First-principles data

compound	symmetry	system	lab value	functional	real part of the complex refractive index at 589 nm with excitonic effects
GaAsO$_4$ (gallium(III) arsenate)	Cmmm	fixed AlAsO$_4$ cell	-	HSE06+BSE	1.989
AlBN2	P-4m2	-	-	HSE06+BSE	2.254
ZnGa$_2$O$_4$ (zinc gallium oxide)	Cmcm	-	ZnGa2O4 (spinel, Fd-3m): refractive index = 1.936 (single crystal, at 800 nm, ellipsometry)	HSE06+BSE	2.059
InAl$_2$N$_3$	P-3m1	at 6 GPa	-	HSE06+BSE	2.476